DFT results

* single N-for-O substitution in an amorphous oxide with cation composition In:Ga:Zn = 4:1:1, charge +1, as N bonded to an O, with O bonded to In at 2.19 Å, In at 2.26 Å, In at 2.35 Å, and N bonded to In at 2.17 Å, In at 2.23 Å, In at 2.23 Å: r2SCAN (remark: a learned potential made the glass) O-N bond length 1.561 Å, highest harmonic wavenumber of the defect's atoms, with the host held 708 cm-1, Bader charge of that O -0.91 e, Bader charge of that N -0.87 e
* single N-for-O substitution in a low-density model of amorphous InGaZnO4 at 5.24 g/cm³, charge +1, as N bonded to an O, with O bonded to Ga at 2.01 Å, Zn at 2.02 Å, and N bonded to Zn at 1.96 Å, In at 2.08 Å, In at 2.27 Å, Zn at 2.44 Å: r2SCAN (remark: a learned potential made the glass) O-N bond length 1.527 Å, highest harmonic wavenumber of the defect's atoms, with the host held 777 cm-1, Bader charge of that O -0.86 e, Bader charge of that N -0.91 e
* nitrogen substituting for oxygen in amorphous indium zinc oxide with In:Zn = 1:3, charge +1, as N bonded to an O, with O bonded to In at 2.16 Å, In at 2.33 Å, Zn at 2.49 Å, and N bonded to Zn at 1.91 Å, Zn at 1.96 Å, Zn at 2.00 Å: r2SCAN (remark: a learned potential made the glass; the holes would rather be in the valence band) O-N bond length 1.553 Å, highest harmonic wavenumber of the defect's atoms, with the host held 710 cm-1, Bader charge of that O -0.90 e, Bader charge of that N -0.87 e
* N on O's site in amorphous In-Ga-Zn oxide (In:Ga:Zn = 2:1:1), charge +1, as N bonded to an O, with O bonded to Zn at 2.04 Å, In at 2.05 Å, and N bonded to Ga at 1.92 Å, In at 2.13 Å, Zn at 2.20 Å: r2SCAN (remark: a learned potential made the glass) O-N bond length 1.512 Å, highest harmonic wavenumber of the defect's atoms, with the host held 795 cm-1, Bader charge of that O -0.90 e, Bader charge of that N -0.87 e
* single N-for-O substitution in an amorphous oxide with cation composition In:Ga:Zn = 4:2:3, charge +1, as N bonded to an O, with O bonded to In at 2.21 Å, In at 2.34 Å, In at 2.49 Å, and N bonded to Zn at 1.92 Å, In at 2.11 Å, In at 2.25 Å: r2SCAN (remark: a learned potential made the glass) O-N bond length 1.503 Å, highest harmonic wavenumber of the defect's atoms, with the host held 788 cm-1, Bader charge of that O -0.88 e, Bader charge of that N -0.84 e
* amorphous In2O3 with one O atom replaced by N, charge +1, as N bonded to an O, with O bonded to In at 2.13 Å, In at 2.31 Å, and N bonded to In at 2.15 Å, In at 2.18 Å, In at 2.18 Å: r2SCAN (remark: a learned potential made the glass) O-N bond length 1.518 Å, highest harmonic wavenumber of the defect's atoms, with the host held 796 cm-1, Bader charge of that O -0.88 e, Bader charge of that N -0.84 e
* N on O's site in amorphous Ga2O3, charge +1, as N bonded to an O, with O bonded to Ga at 1.91 Å, Ga at 2.01 Å, and N bonded to Ga at 1.85 Å, Ga at 1.88 Å: r2SCAN (remark: a learned potential made the glass) O-N bond length 1.539 Å, highest harmonic wavenumber of the defect's atoms, with the host held 824 cm-1, Bader charge of that O -0.94 e, Bader charge of that N -0.94 e
* N on O's site in amorphous In-Ga-Zn oxide (In:Ga:Zn = 3:2:1), charge +1, as N bonded to an O, with O bonded to In at 2.10 Å, In at 2.25 Å, and N bonded to Ga at 1.94 Å, Ga at 1.97 Å, In at 2.20 Å: r2SCAN (remark: a learned potential made the glass) O-N bond length 1.490 Å, highest harmonic wavenumber of the defect's atoms, with the host held 838 cm-1, Bader charge of that O -0.87 e, Bader charge of that N -0.93 e
* single N-for-O substitution in an amorphous oxide with cation composition In:Ga:Zn = 3:1:1, charge +1, as N bonded to an O, with O bonded to Zn at 1.98 Å, Ga at 2.18 Å, In at 2.53 Å, and N bonded to In at 2.15 Å, In at 2.20 Å, In at 2.27 Å: r2SCAN (remark: a learned potential made the glass) O-N bond length 1.519 Å, highest harmonic wavenumber of the defect's atoms, with the host held 728 cm-1, Bader charge of that O -0.90 e, Bader charge of that N -0.85 e
* N on O's site in amorphous In-Zn oxide (In:Zn = 1:5), charge +1, as N bonded to an O, with O bonded to Zn at 2.06 Å, Zn at 2.08 Å, In at 2.45 Å, and N bonded to Zn at 1.97 Å, Zn at 1.98 Å, Zn at 2.06 Å, In at 2.27 Å: r2SCAN (remark: a learned potential made the glass; the holes would rather be in the valence band) O-N bond length 1.561 Å, highest harmonic wavenumber of the defect's atoms, with the host held 716 cm-1, Bader charge of that O -0.87 e, Bader charge of that N -0.94 e
* nitrogen substituting for oxygen in amorphous indium gallium oxide with In:Ga = 3:1, charge +1, as N bonded to an O, with O bonded to Ga at 2.05 Å, In at 2.17 Å, In at 2.36 Å, and N bonded to In at 2.17 Å, In at 2.31 Å, In at 2.33 Å: r2SCAN (remark: a learned potential made the glass) O-N bond length 1.591 Å, highest harmonic wavenumber of the defect's atoms, with the host held 666 cm-1, Bader charge of that O -0.96 e, Bader charge of that N -0.92 e
* N on O's site in amorphous In-Ga oxide (In:Ga = 1:2), charge +1, as N bonded to an O, with O bonded to Ga at 2.13 Å, In at 2.21 Å, and N bonded to Ga at 1.92 Å, Ga at 1.97 Å, Ga at 2.09 Å: r2SCAN (remark: a learned potential made the glass) O-N bond length 1.540 Å, highest harmonic wavenumber of the defect's atoms, with the host held 750 cm-1, Bader charge of that O -0.87 e, Bader charge of that N -0.97 e
* nitrogen substituting for oxygen in amorphous indium gallium oxide with In:Ga = 1:1, charge +1, as N bonded to an O, with O bonded to In at 2.14 Å, In at 2.15 Å, In at 2.60 Å, and N bonded to Ga at 1.92 Å, In at 2.13 Å, In at 2.22 Å: r2SCAN (remark: a learned potential made the glass; the holes would rather be in the valence band) O-N bond length 1.558 Å, highest harmonic wavenumber of the defect's atoms, with the host held 785 cm-1, Bader charge of that O -0.90 e, Bader charge of that N -0.94 e
* single N-for-O substitution in an amorphous oxide with cation composition In:Ga:Zn = 1:2:1, charge +1, as N bonded to an O, with O bonded to Ga at 2.00 Å, Ga at 2.18 Å, In at 2.29 Å, and N bonded to Ga at 1.93 Å, Ga at 1.97 Å, Zn at 2.23 Å: r2SCAN (remark: a learned potential made the glass) O-N bond length 1.554 Å, highest harmonic wavenumber of the defect's atoms, with the host held 716 cm-1, Bader charge of that O -0.94 e, Bader charge of that N -0.95 e
* single N-for-O substitution in an amorphous oxide with cation composition In:Ga:Zn = 2:1:2, charge +1, as N bonded to an O, with O bonded to Zn at 1.99 Å, In at 2.17 Å, and N bonded to Zn at 2.06 Å, In at 2.21 Å, In at 2.24 Å: r2SCAN (remark: a learned potential made the glass) O-N bond length 1.526 Å, highest harmonic wavenumber of the defect's atoms, with the host held 739 cm-1, Bader charge of that O -0.89 e, Bader charge of that N -0.85 e
* single N-for-O substitution in an amorphous oxide with cation composition In:Ga:Zn = 2:3:1, charge +1, as N bonded to an O, with O bonded to Ga at 2.11 Å, Ga at 2.17 Å, In at 2.32 Å, and N bonded to Ga at 1.92 Å, Ga at 1.93 Å, Ga at 2.14 Å: r2SCAN (remark: a learned potential made the glass) O-N bond length 1.556 Å, highest harmonic wavenumber of the defect's atoms, with the host held 762 cm-1, Bader charge of that O -0.90 e, Bader charge of that N -1.01 e
* single N-for-O substitution in an amorphous oxide with cation composition In:Ga:Zn = 1:4:1, charge +1, as N bonded to an O, with O bonded to Ga at 1.83 Å, Ga at 2.05 Å, and N bonded to Ga at 1.87 Å, Ga at 2.07 Å, In at 2.18 Å: r2SCAN (remark: a learned potential made the glass) O-N bond length 1.512 Å, highest harmonic wavenumber of the defect's atoms, with the host held 823 cm-1, Bader charge of that O -0.93 e, Bader charge of that N -0.90 e
* nitrogen substituting for oxygen in amorphous gallium zinc oxide with Ga:Zn = 2:1, charge +1, as N bonded to an O, with O bonded to Ga at 1.86 Å, Zn at 2.09 Å, and N bonded to Ga at 1.93 Å, Ga at 1.98 Å, Ga at 2.05 Å: r2SCAN (remark: a learned potential made the glass) O-N bond length 1.511 Å, highest harmonic wavenumber of the defect's atoms, with the host held 826 cm-1, Bader charge of that O -0.91 e, Bader charge of that N -0.93 e
* N on O's site in amorphous In-Ga-Zn oxide (In:Ga:Zn = 1:3:2), charge +1, as N bonded to an O, with O bonded to Ga at 1.87 Å, Zn at 2.16 Å, and N bonded to Ga at 1.91 Å, Ga at 1.92 Å, In at 2.33 Å: r2SCAN (remark: a learned potential made the glass) O-N bond length 1.504 Å, highest harmonic wavenumber of the defect's atoms, with the host held 846 cm-1, Bader charge of that O -0.86 e, Bader charge of that N -0.96 e
* nitrogen substituting for oxygen in amorphous indium zinc oxide with In:Zn = 2:1, charge +1, as N bonded to an O, with O bonded to In at 2.24 Å, In at 2.28 Å, and N bonded to In at 2.14 Å, In at 2.27 Å, In at 2.31 Å: r2SCAN (remark: a learned potential made the glass) O-N bond length 1.526 Å, highest harmonic wavenumber of the defect's atoms, with the host held 725 cm-1, Bader charge of that O -0.87 e, Bader charge of that N -0.88 e
* N on O's site in amorphous In-Zn oxide (In:Zn = 1:2), charge +1, as N bonded to an O, with O bonded to Zn at 2.04 Å, In at 2.37 Å, In at 2.56 Å, In at 2.59 Å, and N bonded to Zn at 1.99 Å, In at 2.06 Å, In at 2.12 Å: r2SCAN (remark: a learned potential made the glass) O-N bond length 1.539 Å, highest harmonic wavenumber of the defect's atoms, with the host held 737 cm-1, Bader charge of that O -0.89 e, Bader charge of that N -0.88 e
* nitrogen substituting for oxygen in amorphous gallium zinc oxide with Ga:Zn = 1:1, charge +1, as N bonded to an O, with O bonded to Zn at 1.94 Å, Ga at 2.31 Å, and N bonded to Ga at 1.87 Å, Zn at 1.97 Å, Ga at 1.97 Å: r2SCAN (remark: a learned potential made the glass) O-N bond length 1.511 Å, highest harmonic wavenumber of the defect's atoms, with the host held 804 cm-1, Bader charge of that O -0.88 e, Bader charge of that N -0.96 e
* N on O's site in amorphous In-Zn oxide (In:Zn = 5:1), charge +1, as N bonded to an O, with O bonded to In at 2.21 Å, In at 2.25 Å, and N bonded to In at 2.09 Å, In at 2.19 Å, In at 2.24 Å: r2SCAN (remark: a learned potential made the glass) O-N bond length 1.488 Å, highest harmonic wavenumber of the defect's atoms, with the host held 816 cm-1, Bader charge of that O -0.88 e, Bader charge of that N -0.85 e
* nitrogen substituting for oxygen in amorphous gallium zinc oxide with Ga:Zn = 1:2, charge +1, as N bonded to an O, with O bonded to Ga at 1.94 Å, Zn at 2.03 Å, Zn at 2.47 Å, and N bonded to Ga at 1.86 Å, Zn at 1.88 Å, Zn at 2.05 Å: r2SCAN (remark: a learned potential made the glass) O-N bond length 1.503 Å, highest harmonic wavenumber of the defect's atoms, with the host held 836 cm-1, Bader charge of that O -0.90 e, Bader charge of that N -0.89 e
* single N-for-O substitution in an amorphous oxide with cation composition In:Ga:Zn = 3:1:2, charge +1, as N bonded to an O, with O bonded to In at 2.10 Å, and N bonded to Ga at 1.92 Å, In at 2.16 Å, In at 2.24 Å: r2SCAN (remark: a learned potential made the glass) O-N bond length 1.466 Å, highest harmonic wavenumber of the defect's atoms, with the host held 859 cm-1, Bader charge of that O -0.83 e, Bader charge of that N -0.89 e
* nitrogen substituting for oxygen in amorphous indium gallium oxide with In:Ga = 1:5, charge +1, as N bonded to an O, with O bonded to Ga at 1.91 Å, and N bonded to Ga at 1.91 Å, Ga at 1.92 Å, In at 2.32 Å: r2SCAN (remark: a learned potential made the glass) O-N bond length 1.528 Å, highest harmonic wavenumber of the defect's atoms, with the host held 772 cm-1, Bader charge of that O -0.86 e, Bader charge of that N -0.92 e